DFT results

SnPtU [P-62m] by GGA-PBEsol => average DOS within approximately ±0.2 eV of the Fermi level 2.410 states/eV per atom, spin polarisation in the vicinity of the Fermi level 72.34 %, largest atomic spin magnetic moment 2.199 μ_B
CoCr8 [I4/mmm] by GGA-PBEsol => average DOS within approximately ±0.2 eV of the Fermi level 0.991 states/eV per atom, spin polarisation in the vicinity of the Fermi level 13.69 %, largest atomic spin magnetic moment 1.296 μ_B
FeCo2Nb [P4/mmm] by rVV10 (remark: not the ground state) => average DOS within approximately ±0.2 eV of the Fermi level 0.874 states/eV per atom, mean Fermi velocity ⟨v_F⟩ 3.098 10⁵ m/s, spin polarisation in the vicinity of the Fermi level -23.53 %, arithmetic mean of the Voigt and Reuss shear moduli 72.25 GPa, VRH-averaged elastic modulus E 192.4 GPa, elastic stiffness constant C11 247.2 GPa
SnCe [I41/amd] by GGA-PBEsol => average DOS within approximately ±0.2 eV of the Fermi level 3.499 states/eV per atom, mean Fermi velocity ⟨v_F⟩ 1.131 10⁵ m/s, spin polarisation in the vicinity of the Fermi level 59.04 %, largest atomic spin magnetic moment 0.508 μ_B
Al3Ni2Ru [P-3m1], under biaxial strain of +1.5% in the (11-20) plane by r²SCAN => average DOS within approximately ±0.2 eV of the Fermi level 0.495 states/eV per atom, strain energy 5.805 meV/atom, average in-plane stress (tensile positive) 4.842 GPa
Sb3Se4 [R-3m], under uniaxial strain of -3.6% in the [11-20] direction by vdW-DF => average DOS within approximately ±0.2 eV of the Fermi level 0.332 states/eV per atom, uniaxial stress σ (positive in tension) 0.061 GPa
FeMoTi6 [I4/mmm] by rMS-RPBEl => average DOS within approximately ±0.2 eV of the Fermi level 1.242 states/eV per atom
Zr6SiAs2 [P-62m] by WC => average DOS within approximately ±0.2 eV of the Fermi level 0.361 states/eV per atom
VWGe4 [C2/m], -0.8% biaxial strain in the (100) plane by SCAN => average DOS within approximately ±0.2 eV of the Fermi level 0.364 states/eV per atom
CoTiHfSi2 [I-4m2] by DFT-LDA => average DOS within approximately ±0.2 eV of the Fermi level 1.126 states/eV per atom, spin polarisation in the vicinity of the Fermi level 16.88 %, largest atomic spin magnetic moment 0.347 μ_B
ordered ScMn2Si0.5Ge0.5C [Amm2], strained +2.25% in shear between [100] and [001] by r²SCAN+rVV10 => average DOS within approximately ±0.2 eV of the Fermi level 0.410 states/eV per atom, spin polarisation in the vicinity of the Fermi level -13.76 %, largest atomic spin magnetic moment 1.878 μ_B
Mn6BGe2 [P-62m], +1% uniaxial strain along [11-20] by GGA-PBEsol => average DOS within approximately ±0.2 eV of the Fermi level 0.735 states/eV per atom, spin polarisation in the vicinity of the Fermi level 64.66 %, largest atomic spin magnetic moment 2.386 μ_B, strain energy 0.642 meV/atom, uniaxial stress σ (positive in tension) 2.136 GPa